Calculated properties

[RPBE ΔSCF on r²SCAN+rVV10 geometries] 0.25 ML O(hcp)/Ru(0001)-(2×2), C atom (bonded to 3 C and N; one of 2 alike) of intact adsorbed Mo(NtBu)2(NMe2)2, surface concentration Γ = 0.57 nm⁻² (remark: not checked against measurements): core-level C 1s binding-energy shift (relative to C bonded to N and 3 C in gaseous Mo(NtBu)2(NMe2)2, after adding the adsorbate-free surface's work function) = -0.18 eV
[r²SCAN] a-InGaZnO (In:Ga:Zn = 2:1:3), 90 O atoms, quenched sample no. 3, free of defects (remark: not checked against measurements; a learned potential made the glass): mean initial-state O 1s binding-energy shift (of the 8 bonded to 2 Ga and 1 Zn, relative to the mean of all) = 0.08 eV, mean initial-state O 1s binding-energy shift (of the 4 bonded to 1 Ga and 3 Zn, relative to the mean of all) = 0.30 eV, mean initial-state O 1s binding-energy shift (of the 4 bonded to 2 In and 1 Ga, relative to the mean of all) = 0.07 eV, mean initial-state O 1s binding-energy shift (of the 11 bonded to 2 In, 1 Ga and 1 Zn, relative to the mean of all) = 0.03 eV, mean initial-state O 1s binding-energy shift (of the 8 bonded to 2 In and 1 Zn, relative to the mean of all) = -0.32 eV, mean initial-state O 1s binding-energy shift (of the 15 bonded to 2 In and 2 Zn, relative to the mean of all) = -0.06 eV
[r²SCAN+rVV10] aminated monoclinic HfO2(001) with 3.8 bridging NH2 and 3.8 bridging OH per square nanometre, band of the bend of OH bonded to two Hf (the higher in wavenumber of 2 such; one mode per cell) at the reacting site before the step N-H* + SiMe3(NMe2) → N-SiMe3* + HNMe2, computational cell 1.1 nm² in area (remark: not checked against measurements): infrared intensity (per cell, field normal to the surface) = 0.2 km/mol
[DD-PBE0] interstitial H in non-crystalline Sn-Zn oxide of metal ratio Sn:Zn = 1:2, model 1 (154 atoms/cell) (remark: a learned potential made the glass; the activation energy is too high, to judge by measurements on In-Ga-Zn oxides): long-range migration barrier from the deepest site (charge +1) = 1.33 eV
[r²SCAN+rVV10] FeF3(01-12) (5-fold-coordinated site), top Fe atom (originally bonded to 5 F) carrying 3 Cl (the surface has 3 F fewer), periodic surface cell, 1.33 nm² in area (remark: a state may be metastable): Bader charge of the Fe atom = 1.72 e, total Bader charge of the ligands = -1.46 e, outward displacement of the Fe atom = 2.52 Å, length of the Fe atom's shortest bond to the surface = 1.91 Å, number of the Fe atom's remaining bonds to the surface = 2
[r²SCAN ΔSCF on r²SCAN+rVV10 geometries] hydroxylated hexagonal La2O3(0001), with 10.0 OH per nm², O atom (in C2H6AlO; bonded to H and Al, and to La of the surface; accepting 2 H bonds from O) of the adsorbed product of the step O-AlEt2* + H2O → O-AlEt(OH)* + C2H6 (earlier: AlEt3 monomer binds at O-H and loses Et as C2H6), coverage 0.83 per nm² (remark: its lab check passed, but had no case like this; one of several forms of this termination; the surface is metastable, as it has a lower form; the product may have lower forms; a little less sure, as it converged slowly): core-level O 1s binding energy (from the vacuum level of the adsorbate-free surface, calibrated to one measured line) = 535.93 eV
[ωB97M-V/SMD//B3LYP-D4] reaction of MoO2(OH)–OMoO2OH (model compound for MoO3) with HF and the H3O⁺ ion that cleaves the Mo–O linkage in water, extra explicit H2O: 3, etchant: 1 M and pre-associated, path: alternative to the lowest found, first step: metal binds the incoming group (remark: this method missed its lab check; the metal has fewer neighbors than in many solids, so may react far more easily than its film; the metal may hold too few waters; ωB97M-V's barriers on metals are below measured ones; forms with a further bridge, which can be much lower, were left out): Gibbs energy barrier at 25 °C (largest rise from the reactants or any minimum reached first) = 35.9 kJ/mol
[r²SCAN+rVV10] a shorted capacitor of polar (Pca21) Hf0.5Zr0.5O2 (001) between Mo(110) electrodes, 8 cation planes thick, ordered alloy, bcc Mo strained to fit the film, abrupt single-domain model, polarization counted from cubic fluorite, polarized from bottom to top, with one added O atom between cation planes 3 and 4 from the bottom, one per 79 Å², neutral cell, planes counted from the interface that the polarization points away from (remark: not checked against measurements): defect-induced band shift relative to the Fermi level in cation plane 7 = -0.01 eV, defect-induced band shift relative to the Fermi level in cation plane 8 = 0.00 eV
[RPBE on r²SCAN+rVV10 geometries] shorted capacitor of polar (Pca21) Hf0.5Zr0.5O2 (001) on Ti-ended TiN(111) and under Ta-ended TaN(111), 8 cation planes thick, ordered alloy, rock-salt TiN and rock-salt TaN strained to fit the film, abrupt single-domain model, polarization counted from cubic fluorite (remark: not checked against measurements; an electrode reconstructed; such voltages were far off in lab checks, mostly with the wrong sign): built-in voltage (top electron barrier minus bottom, at zero displacement field) = 0.66 V
[r²SCAN] amorphous In-Ga oxide (In:Ga = 3:1), O atom (bonded to 1 In and 2 Ga; 2.48 Å from the defect) at an O vacancy holding one H (charge -1; as H on metal; the missing O was bonded to 3 In and 1 Ga; nearest metals In at 1.9 Å, In at 2.0 Å, Ga at 2.1 Å, In at 2.7 Å and Ga at 3.7 Å) (remark: such values missed their lab check; a learned potential made the glass; it may ionize in a larger cell; metals trap two of the electrons, and in HSE06 such forms are almost never as stable as charge +1): quadrupole coupling C_Q of ¹⁷O = 5.21 MHz, field-gradient asymmetry η = 0.37
[a mean-field microkinetic model on r²SCAN+rVV10//rev-vdW-DF2 (worse than guessing on published processes)] thermal ALD of molybdenum on Mo(110) with Mo(C6H6)2 as the precursor, followed by HI and then H2, doses: 10 Pa for 2 s then 100 Pa for 10 s then 100 Pa for 10 s, with 5 s purges (remark: this model missed its lab check; the model has no sink for the precursor's carbon, so any that stays limits growth; self-limited growth, with solid MoC favoured): net Mo growth per cycle (100 °C) = 3.0 atoms/nm²
[LDA on r²SCAN+rVV10 geometries] t-phase (P42/nmc) ZrO2(100) capacitor with shorted top and bottom Ir(110) electrodes, film of 8 cation layers held to the polar phase's cell, pseudocubic indexing, 4-fold axis in-plane and aligned with the polar phase's long axis, face-centred cubic Ir in-plane strained to the film, abrupt, single domain (remark: the same calculation in HSE06 missed its lab check): electron barrier (mean of both interfaces) = 1.54 eV, hole barrier (mean of both interfaces) = 2.46 eV
[DD-PBE0 on HSE06 geometries] HfZrO4 (space group Pc), Rh_Hf, polar orthorhombic phase, Hf and Zr in alternate (001) planes, charge -2, spin 1/2, about C1 symmetry, nucleus: Zr with 7 O at 1.96 to 2.29 Å, 3.49 Å from the atom with the most spin: net spin on the atom (in its Voronoi cell) = 0.004 electrons
[PBEsol ΔSCF on r²SCAN+rVV10 geometries] bare β-Si3N4(0001), Cl atom (in Cl2Si; bonded to Si) of the adsorbed product of the step SiCl3* → SiCl2* + Cl* (earlier: Si2Cl6 dissociates at its bond to SiCl3; SiCl3 = trichlorosilyl), coverage 0.67 per nm² (remark: its lab check passed, but had no case like this; the surface is metastable, as it has a lower form; the product may have lower forms): core-level Cl 2p3/2 binding energy (from the vacuum level of the adsorbate-free surface, calibrated to one measured line) = 205.34 eV
[HSE06 on r²SCAN geometries] In-Zn-O in the amorphous phase (In:Zn at. ratio 1:5), O atom (bonded to 2 In and 2 Zn; 3.24 Å from the defect) at an O vacancy with one H 2.6 Å away (charge +1; as H on metal; the missing O was bonded to 1 In and 3 Zn; the metals nearest to the vacant site are Zn at 2.4 Å, Zn at 2.6 Å, Zn at 2.7 Å, In at 2.9 Å and Zn at 3.1 Å) (remark: such values missed their lab check; a learned potential made the glass; includes a lasting rearrangement of the glass): quadrupole coupling C_Q of ¹⁷O = 3.44 MHz
[PBEsol on r²SCAN geometries] PtAl2 (space group Fm-3m), vacancy-mediated migration of germanium, Al-site substitutional–vacancy pair, vacancy also on the Al site (remark: not checked against measurements; activation energies built on it missed their lab check): migration barrier (in all three dimensions) = 1.20 eV, top of the highest hop in which the guest moves (above the lowest guest-vacancy pair) = 1.20 eV
[r²SCAN] OsAl (space group Pm-3m), He at a vacancy trap on the Al sublattice, He with 7 Al and 7 Os neighbors, one Os leaving its site to form the antisite Os_Al (remark: not checked against measurements; the lone vacancy reconstructs, with one Os atom moved from its own site to a site of Al): binding energy of interstitial He to the vacancy (positive if they attract, without zero-point energy) = 3.24 eV, binding energy of interstitial He to the vacancy (positive if they attract, with zero-point energy) = 3.25 eV
[r²SCAN with semicore states] amorphous Ga2O3, O atom (bonded to 3 Ga at 1.83 to 1.87 Å), defect-free, quenched sample 5 (remark: such values missed their lab check; a learned potential made the glass): quadrupole coupling C_Q of ¹⁷O = 6.42 MHz
[transition-state theory on rev-vdW-DF2//r²SCAN+rVV10] hydrogen-terminated silicon (110) with one Si-H bond per top-layer atom, etch step (*Si)(*SiH)2SiCl + HF(g) → (*Si)(*SiH)SiClF + *SiH2 (HF breaking the Si-Si chain bond), simulation box with 1.25 nm² in-plane area (remark: r2SCAN+rVV10 missed its lab check on barriers): log10 of the rate of crossing the barrier in s⁻¹ (from the gas at 1 Torr, per free site, 25 °C) = -26.2, log10 of the rate of crossing the barrier in s⁻¹ (from the gas at 1 Torr, per free site, 250 °C) = -13.7, log10 of the rate of crossing the barrier in s⁻¹ (from the gas at 1 Torr, per free site, 600 °C) = -6.9, log10 of the rate constant of crossing the barrier in s⁻¹ (from the adsorbed state, 25 °C) = -20.3, log10 of the rate constant of crossing the barrier in s⁻¹ (from the adsorbed state, 250 °C) = -6.6
[LAK on r²SCAN geometries] a-InGaZnO (In:Ga:Zn = 1:2:1), Ga atom (bonded to 4 O; to 5 O without the defect; 2.54 Å from the defect) at an O vacancy with one H 2.3 Å away (charge -1; as H on metal; the missing O was bonded to 1 In, 2 Ga and 1 Zn; the metals nearest to the vacant site are Ga at 1.6 Å, In at 1.7 Å, Ga at 2.5 Å, Zn at 2.6 Å and In at 3.7 Å) (remark: such values missed their lab check; a learned potential made the glass; metals trap two of the electrons, and in HSE06 such forms are almost never as stable as charge +1): quadrupole coupling C_Q of ⁷¹Ga = -22.7 MHz
[RPBE] Ge segregated to the coincidence interface between Ru(0001) and Si-terminated 3C-SiC(111), 1 solute per 0.76 nm², 4:3 surface unit cell match, twist angle 30°, SiC strain 1.4% and 1.4% (remark: not checked against measurements; an idealized interface, with no sites tried inside the SiC): segregation energy from a substitutional site in bulk Ru (negative if bound) (most stable site) = -0.64 eV
[ωB97M-V without VV10//ωB97X-D3(BJ)] gaseous V(NtBu)Cl3, name: (tert-butylimido)trichlorovanadium (remark: not checked against measurements): mean static electronic polarizability = 20.7 Å³
[r²SCAN+rVV10] Zn/Sn co-doped rocksalt AlN with 25% Zn and 25% Sn on the cation sites, cell and ions relaxed to zero stress, single Al24Zn12Sn12N48 SQS cell (remark: the same calculation in HSE06 missed its lab check): calculated band gap (counting any defect levels) = 2.1 eV
[DD-r²SCAN] wurtzite AlN (space group P63mc), Na on Al's site, net spin 2 μB at charge +2 and 3 μB at charge +1 (remark: the spin is unsure; may be a broken-symmetry spin state; such values missed their lab check): relaxation energy (charge +2, from the geometry of charge +1) = 0.70 eV, Huang Rhys factor (charge +2, from the geometry of charge +1) = 10, effective phonon energy (charge +2, along the +2/+1 configuration coordinate) = 58 meV, relaxation energy (charge +1, from the geometry of charge +2) = 0.55 eV, Huang Rhys factor (charge +1, from the geometry of charge +2) = 8.1, effective phonon energy (charge +1, along the +2/+1 configuration coordinate) = 56 meV